At the r²SCAN with HSE06 band edges level, a Ho substitutional on Na in K3NaTh2O6 [C2/c] (remark: further charges may be stable) shows an emission FWHM at 300 K for hole capture in charge state +1 of 0.59 eV.

At the r²SCAN with HSE06 band edges level, a vacancy on the Hg sublattice in HgBeSe2 [I-42d] shows an unpaired-electron count n_unp at a net charge of +2 of 0.00, an unpaired-electron count n_unp at a net charge of 0 of 0.00, an unpaired-electron count n_unp at a net charge of -1 of 1 and an unpaired-electron count n_unp at a net charge of -2 of 0.00.

At the hybrid DFT (HSE06) level, C on O's site next to Ti on In's site in bixbyite In2O3 [Ia-3] (remark: the host may rearrange around C_O–Ti_In(+5); C_O–Ti_In(+5) may not be converged; the host may rearrange around C_O(+4)) shows a pairing energy (C_O^{••••} + Ti_In^{•} → (C_O-Ti_In)^{•••••}, energy cost of separating the pair) of -0.64 eV.

At the DFT (r2SCAN) level, the (100) surface of Sc3ZrO6 [P21/m] (ending in Sc over O) shows a workfunction of 3.83 eV.

According to r²SCAN+rVV10 with HSE06 band edges, Ag vacancy in Ag2SnTeSe2 [Cmc21] (in the growth that favours it most) has an E_form at the VBM (q = 0) of 0.69 eV and an E_form at the VBM (q = -1) of 0.76 eV.

According to DFT (r2SCAN), Mg migration by the vacancy mechanism in ZrO2 (monoclinic, on Zr's site, paired with a vacancy of Zr, charge -6) (remark: The guest and the vacancy have formal charges of one sign, so they may repel, and be kept together only by the definition; this method missed its lab check) has an E_m along [0 0 1] of 1.89 eV.

According to DFT (r2SCAN), the (100) MgPtNbO6 surface [P42nm] (terminated by 3 O, with MgPtNb beneath) has a workfunction of 7.22 eV.

According to r²SCAN with HSE06 band edges, a Be substitutional on C in 4H-SiC [P63mc] (site 2a at 0 0 0.19, in the growth that favours it most) (remark: further charges may be stable) has an E_form at the VBM (q = +4) of 1.39 eV, an E_form at the VBM (q = +3) of 2.15 eV, an E_form at the VBM (q = +2) of 3.14 eV, an E_form at the VBM (q = +1) of 4.29 eV, an E_form at the VBM (q = 0) of 5.36 eV and an E_form at the VBM (q = -1) of 7.18 eV.

According to DFT (r2SCAN), the (110) Bi2(CO3)3 surface [I213] (terminated by a half layer of CO, with O beneath) has an average surface formation energy of 0.38 J m⁻², a height of occupied surface states above the valence-band maximum (VBM) of 0.13 eV, a depth of empty surface states below the conduction band minimum of 0.12 eV and a tensile surface stress averaged over both faces and all in-plane directions of -0.1 N/m.

According to DFT (r2SCAN), C on O's site next to interstitial F in alpha-quartz SiO2 [P3221] (remark: C_O–F_i(+3) can rearrange into a lower defect; C_O–F_i(+3) may not be converged; C_O–F_i can rearrange into a lower defect; the host may rearrange around C_O–F_i(+3)) has a metastable triple donor level (3+/2+) above E_v of 0.89 eV.

At the r²SCAN with HSE06 band edges level, a F substitutional on O in NZP-type BaZr4(PO4)6 (site 18f at 0.07 0.22 0.7) shows a transition level (+/−) above E_v of 4.20 eV and a transition level (+/−) below E_c of 2.23 eV.

According to r²SCAN+rVV10, the (100) surface of PdSeO3 [P21/m] (ending in Se over 3 O, from the bulk band edges) has a CBM depth below vacuum of 3.39 eV.

According to DFT (r2SCAN), a random alloy of Y0.5Sc0.5B2 [P6/mmm] has a heat of mixing of 34.6 meV/atom, a regular-solution coefficient of the mixing energy of 0.415 eV per shared site, a mass density of 4.40 g cm⁻³ and a relative volume of mixing ΔV_mix/V_Vegard of 0.6 %.

At the r²SCAN+rVV10 level, the (100) Ca3AlSb3 surface [Pnma] (Sb-terminated, with Ca beneath) shows a surface energy per unit area of 0.59 J m⁻².

According to hybrid DFT (HSE06), N on O's site in Mg2GeO4 [Pnma] (site 4c at 0.41 0.25 0.29) has a donor level (+/0) above E_v of 0.88 eV, a donor level (+/0) below E_c of 4.59 eV, an acceptor level (0/−) above E_v of 2.64 eV and an acceptor level (0/−) below E_c of 2.83 eV.

According to r²SCAN+rVV10, InSbS2 [R-3m] has a NN In–S separation of 2.60 Å and a NN Sb–S separation of 2.67 Å.

At the r²SCAN+rVV10 with HSE06 band edges level, an interstitial H atom in TiS3 [P21/m] shows a donor level (+/0) above E_v of 1.00 eV and a donor level (+/0) below E_c of 0.08 eV.

At the r²SCAN+rVV10 level, the (001) CsSCN surface [Pnma] (S-terminated, with Cs beneath) shows a vertical relaxation of surface sulfur (negative towards the centre of the slab) of -0.05 Å.

At the hybrid DFT (HSE06) level, Ti on Hf's site next to a vacancy of Hf in HfO2 [Pca21] (remark: Ti_Hf–v_Hf(-4) may not be converged; Ti_Hf–v_Hf can rearrange into a lower defect) shows a magnetic moment (q = -4) of 0 μB.

According to hybrid DFT (HSE06), a vacancy on the P sublattice in YPS [Pnma] has a donor level (+/0) above E_v of 0.40 eV, a donor level (+/0) below E_c of 0.50 eV, an acceptor level (0/−) above E_v of 0.41 eV and an acceptor level (0/−) below E_c of 0.49 eV.

According to DFT (r2SCAN), the (11-20) La3AuSiS7 surface [P63] (La-terminated, with S, La and 2 S beneath, from the bulk band edges) has an ionization energy of 4.18 eV.

At the r²SCAN with HSE06 band edges level, an interstitial H atom in Sm2Ti2O5S2 [I4/mmm] (in the growth that favours it most) (remark: further charges may be stable) shows a ΔH_f (E_F = E_VBM + E_g/2) of 0.94 eV.

At the r²SCAN with HSE06 band edges level, Sr vacancy in tetragonal SrTiO3 [I4/mcm] (in the growth that favours it most) (remark: further charges may be stable; By its imaginary polar vibration the perfect crystal would distort at 0 K, and these numbers are for the undistorted form) shows a ΔH_f (E_F = E_VBM + E_g/2) of 1.20 eV.

At the DFT (r2SCAN) level, the (001) Sr6ScRu2O12 surface [C2/m] (O-terminated, with 2 O beneath) shows a vertical relaxation of surface oxygen (negative towards the centre of the slab) of 0.01 Å.

At the hybrid DFT (HSE06) level, the (100) ordered Mg0.75Hg0.25S surface [Pmn21] (Mg2S2-terminated, with MgHgS2 beneath, from the bulk band edges) shows a CBM depth below vacuum of 3.68 eV.

According to hybrid DFT (HSE06), the (102) Na2SrMg(PO4)2 surface [C2/c] (terminated by Na (out of Na2SrMgO2), with O, O, O, P, NaSrMgO2 (out of Na2SrMgO2) and P beneath, from the bulk band edges) has an ionization energy of 5.69 eV.

According to r²SCAN+rVV10, the (110) vacancy-ordered double perovskite Cs2TeBr6 surface (terminated by a half layer of Br, with Cs2TeBr2 beneath) has a vertical relaxation of surface bromine (negative towards the centre of the slab) of -0.03 Å.

At the DFT (r2SCAN) level, a random solid solution of Ru0.375Zr0.625O2 [Pbcn] shows an average Zr–O nearest-neighbor distance of 2.10 Å and an average Ru–O nearest-neighbor distance of 2.01 Å.

According to PBE0, a N substitutional on O in tetragonal GeO2 has a metastable triple donor level (3+/2+) above E_v of 0.93 eV and a metastable double donor level (2+/+) above E_v of 1.00 eV.

At the r²SCAN with HSE06 band edges level, N on Se's site in Cu3VSe4 [P-43m] (in the growth that favours it most) (remark: further charges may be stable) shows an E_form at the VBM (q = 0) of 2.49 eV and an E_form at the VBM (q = -1) of 2.77 eV.

At the hybrid DFT (HSE06) level, Zr on Y's site next to a vacancy of Y in cubic Y2O3 [Ia-3] shows a pairing energy (Zr_Y^{•} + V_Y′′′ → (Zr_Y-V_Y)′′, energy cost of separating the pair) of 1.07 eV.

According to hybrid DFT (HSE06), the (101) Cd2OSe surface [I-42d] (terminated by a half layer of Cd, with Se beneath, from the bulk band edges) has a CBM depth below vacuum of 5.35 eV.